At the LAK level, double perovskite MgBa₂TeO₆ shows a theoretical direct band gap of 2.967 eV. At the PBE0 level, rhombohedral BaTiO₃ ((0001) in-plane biaxial strain of -3%) shows a theoretical direct band gap of 4.303 eV. Experiment gives unstrained BaTiO3 (P4mm) a smallest direct gap of 3.05 eV (298 K, optical absorption). According to PBE+rVV10L, Ga₂PAs (C2) has a theoretical direct band gap of 0.803 eV. Experiment gives GaP0.5As0.5 (alloy, F-43m) a smallest direct gap of 2.04 eV (polycrystal, 1e+17 carriers per cm³, 300 K, electroreflectance). At the HSE06@PBE level, t-ZrO₂ (-1.5% axial strain in the [110] direction) shows a theoretical direct band gap of 6.146 eV. Experiment gives ZrO2 (tetragonal, P42/nmc) a smallest direct gap of 5.87 eV (film, nanostructure, 5 nm layers in Al2O3 nanolaminate, Al2O3 absorption subtracted, optical transmission and reflection).